First-principles data

At the SCAN level, LiRu3Si2 (P6/mmm) shows a density of states within about 0.2 eV of the Fermi energy of 0.734 states/eV per atom, a spin polarisation near the Fermi level of -14.06 % and a max. atomic spin moment m_s of 0.738 μ_B.
According to PBE, NbP (P-6m2) has a density of states within about 0.2 eV of the Fermi energy of 0.262 states/eV per atom and a Fermi velocity averaged over the Fermi surface of 3.096 10⁵ m/s.